With DFT-r2SCAN, we obtain for monoclinic ZrSiO₄ (space group P2) (remark: doubtful) an E_form of -3.22 eV atom⁻¹. Experiment gives ZrSiO4 (phase not stated) a formation enthalpy of -2034.7 kJ/mol (298 K).

With PET-OMAD-S (machine-learned potential), we obtain for hexagonal NaSnP (space group P6₃mc) an E_form of -0.31 eV atom⁻¹.

Calculations on hexagonal RbNiZn₃F₉ (space group P6̄c2) with PBE+U yield an E_form of -2.58 eV atom⁻¹.

Calculations on SnMo3Te8 (space group Pm) with rVV10 yield an E_form of -0.05 eV atom⁻¹.

With DFT (LDA), we obtain for cubic Mo₆AlGe (space group Pm3̄) an E_form of -0.25 eV atom⁻¹.

With DFT-PBE, we obtain for tetragonal Hf₂GeSiO₈ (space group I4̄) an E_form of -2.86 eV atom⁻¹.

Calculations on orthorhombic ZnCdS₂O₈ (space group Amm2) with SevenNet-l3i5 (machine-learned potential) yield an E_form of -1.33 eV atom⁻¹.

With DFT (LDA), we obtain for orthorhombic Ta₂VSi₆ (space group C222) (remark: doubtful: it includes the strain energy of another functional's geometry) an E_form of -0.53 eV atom⁻¹.

With MACE-MPA-0 (machine-learned potential), we obtain for tetragonal BaSrScTaO₆ (space group P4/nmm) an E_form of -3.34 eV atom⁻¹.

With PBE+D3(BJ), we obtain for trigonal NaGaSSe (space group P3m1) an E_form of -0.27 eV atom⁻¹.

With DFT-PBE, we obtain for beta-Sn3N4 (space group P63/m) (remark: doubtful: it includes the strain energy of another functional's geometry) an E_form of 0.32 eV atom⁻¹.

With SCAN, we obtain for MgGa2C2 (space group P-6m2) (remark: doubtful: it includes the strain energy of another functional's geometry) an E_form of 0.80 eV atom⁻¹.

Calculations on rhombohedral Zn₅Se₂Te₃ (space group R3m) with DFT-PBE yield an E_form of -0.54 eV atom⁻¹.

Calculations on hexagonal TaSe₂ (space group P6₃/mmc) with PBE+D3(BJ) yield an E_form of -0.80 eV atom⁻¹.

Calculations on orthorhombic TiPtSi₂ (space group Pmn2₁) with DFT-PBEsol yield an E_form of -0.65 eV atom⁻¹.

With vdW-DF-cx, we obtain for tetragonal CsRbPb₂Br₆ (space group P4/mmm) (remark: doubtful: it includes the strain energy of another functional's geometry) an E_form of -1.57 eV atom⁻¹.